formula; symmetry; case; theory; remark; result
YZnAsO; R-3m; (11-20) surface, 3.9 Å film; HISS; -; electron affinity (EA) 2.76 eV
Ni₄Pt₃PdFe₄Co₄; C2/m; -; r²SCAN; -; "N(E) within ~0.4 eV of EF 0.644 states/eV per atom; spin polarization near EF -60.27 %; largest local spin magnetic moment μ_spin 3.199 μB; formation energy referenced to the P2/m phases of CoFePdNi and CoFePtNi -0.784 meV atom⁻¹"
PbCd2STe2; P3m1; (11-20) surface, 11.7 Å film; r2SCAN+SOC; -; calculated electronic band gap 1.57 eV
PbAu₃La₄; Pmm2; -; HSE12s; -; N(E) within ~0.4 eV of EF 0.818 states/eV per atom
FeInCu₂Se₄; I4̄2m; substitutional Cd impurity at the Cu site, on 1 of 8 sublattice sites; r²SCAN; -; energy of substitution -0.68 eV
Ga₂InP₃; C2; (1 0 0) face, 17.7 Å thin film; HLE17; -; calculated lowest direct bandgap 1.814 eV
Rh₂Mg; P6₃/mmc; (101̄0) face, 8.8 Å thin film; GGA-PBEsol; -; N(E) within ~0.2 eV of EF 0.882 states/eV per atom
HfMnSb₂; P3̄m1; (101̄0) face, 6.9 Å thin film; r²SCAN; -; "N(E) within ~0.2 eV of EF 0.452 states/eV per atom; spin polarization near EF 2.49 %; largest local spin magnetic moment μ_spin 3.808 μB"
ZrV3C4; R-3m; -; GGA-PBEsol; without LO-TO splitting; highest Γ-point phonon frequency 717 cm⁻¹
ZrSnO4; C2/c; -; OFR2; doubtful: it includes the strain energy of another functional's geometry; ΔHf -2.61 eV atom⁻¹
Ga₃Au₄La₂Sb; P4̄m2; -; HSE; -; N(E) within ~0.4 eV of EF 0.406 states/eV per atom
Ga₄RhLaGe₂; P4/mmm; -; LDA; -; ΔHf -0.55 eV atom⁻¹
AlInCu₂O₄; Pmma; neutral In monovacancy, 32 atoms per supercell, pure elements as reference; r²SCAN; -; formation energy 5.75 eV
Al₂Ga₂Co₃; R3̄m; (101̄1) face, 10.2 Å thin film; GGA-PBEsol; -; "N(E) within ~0.2 eV of EF 0.628 states/eV per atom; spin polarization near EF -7.60 %; largest local spin magnetic moment μ_spin 0.887 μB"
Zr₂N; I4₁/amd; (1 1 0) face, 7.9 Å thin film; GGA-PBEsol; -; surface energy 2.49 J/m²
Zn₄AgAu₅; P4/mmm; (1 1 0) face, 8.6 Å thin film; HSE; doubtful: it includes the strain energy of another functional's geometry; surface energy 0.89 J/m²
Co₃Mn₂Ge; P3̄m1; (101̄0) face, 10.4 Å thin film; GAM; -; net magnetic moment μ 1.73 μB/atom
HfCu₂Se₂S; P2₁/m; -; HSE; -; 50th-percentile optical transition energy 4.608 eV
MnHgO₃; R3̄; -; PBEsol+DMFT; -; "largest screened d-shell local moment in the paramagnetic phase 2.931 μB; largest instantaneous d-shell magnetic moment 3.132 μB"
Al₃Pd; P2₁/m; substitutional Cd impurity at the Al site (3-fold site), with 5.56% cadmium; GGA-PBEsol; -; N(E) within ~0.4 eV of EF 0.273 states/eV per atom
Al₈Cu; -; film, in (100) orientation,, film thickness ~8 Å, {110}-oriented with respect to the parent cubic axes; HSE; -; calculated electronic band gap 0.00 eV
ZnBi2O6; P-31m; (11-20) surface, 8.2 Å film; r²SCAN; -; electron affinity (EA) 6.99 eV
KTlTeSe4; Cm; neutral Te-on-Se antisite (site 2 of 2), 28-atom cell; r²SCAN; -; "mean outward relaxation of the nearest neighbours around the defect 0.108 Å; maximum host-atom displacement 0.130 Å"
Sn₄Ge₄SeTe₇; P1; neutral Se-on-Ge antisite defect (site 1 of 4), 32 atoms per supercell, pure elements as reference; r²SCAN; -; formation energy 0.98 eV